DFT results

A two-dimensional structure of HSi3 was studied in DFT-PBE, where its VBM depth below vacuum equals 4.66 eV.

Within PBE+D4, a two-dimensional structure of BiLuOS2 (space group P4/nmm) (2 layers) is found to have a VBM depth below vacuum of 4.80 eV.

Within PBE+D3(BJ), a two-dimensional structure of SSeSn (space group P6_3mc) (3 layers) (remark: doubtful) is found to have a VBM depth below vacuum of 6.37 eV.

Ge3S2SeSn3Te3(010) (space group Cm) (12.4 Å film) was studied in DFT-PBE, where its VBM depth below vacuum equals 4.65 eV.

Cl3Li2N3NaSc3(010) (space group Cm) (15.0 Å film) was studied in DFT (r2SCAN), where its VBM depth below vacuum equals 5.07 eV.

Within DFT (r2SCAN), F6NaRbTi(110) (space group F-43m) (12.0 Å film) is found to have a VBM depth below vacuum of 8.81 eV.

Within PBE+D4, Cl2KTl(10-10) (space group P-3m1) (3.7 Å film) is found to have a VBM depth below vacuum of 5.73 eV.

Within hybrid DFT (HSE06), a two-dimensional structure of tetragonal BaF4Sn (2 layers) (remark: doubtful: the step to a band edge, which was taken from another method's bands, may not hold here) is found to have a VBM depth below vacuum of 6.26 eV.

P2Te3(010) (space group Pnma) (5.8 Å film) was studied in DFT-PBEsol, where its VBM depth below vacuum equals 4.81 eV.

Within HSEsol, Cl2MgNa4Te2(100) (space group I4/mmm) (8.8 Å film) is found to have a VBM depth below vacuum of 4.81 eV.

Al2AsP(11-20) (space group R3m) (7.9 Å film) was studied in PBE+D4, where its VBM depth below vacuum equals 5.53 eV.

monoclinic HfO2(001) (10.5 Å film) was studied in HSE06@PBE, where its VBM depth below vacuum equals 8.45 eV.